CaRhPtAl5 [Imm2] | r²SCAN | C_abs/V of a small sphere in water (400–700 nm): 19 μm²/μm³ | C_abs/V of a small sphere in water (700–1350 nm): 5.0 μm²/μm³
Y2ScRu [Pnma] | r²SCAN | C_abs/V of a small sphere in water (400–700 nm): 14 μm²/μm³ | C_abs/V of a small sphere in water (700–1350 nm): 5.8 μm²/μm³